Calculations on the neutral B$_{\mathrm{i}}$ defect in NbFe$_{2}$Pd$_{9}$ (space group No. 123) (supercell size: 48 atoms) with DFT-r2SCAN (remark: not the ground state) yield a density of states within about 0.4 eV of the Fermi level of 0.591 states/eV per atom, a spin polarisation near the Fermi level of -44.15 %, a net spin moment of the cell of 35.16 μB and a largest spin moment on one atom of 3.567 μB. Calculations on the Pt$_{\mathrm{In}}$ defect in PdIn (space group No. 221) (1 out of 16) with rev-vdW-DF2 yield a density of states within about 0.4 eV of the Fermi level of 0.366 states/eV per atom. Calculations on TaWS$_{2}$Se$_{2}$ (space group No. 160) with HSE06+D3(BJ) (remark: doubtful: the average over energy may be far from the value at the Fermi level itself, and can even change the other way) yield a density of states within about 0.4 eV of the Fermi level of 0.295 states/eV per atom. Calculations on MgTa$_{3}$Fe$_{8}$ (space group No. 156) with DFT-r2SCAN yield a density of states within about 0.4 eV of the Fermi level of 0.702 states/eV per atom, a spin polarisation near the Fermi level of 12.23 % and a largest spin moment on one atom of 2.498 μB.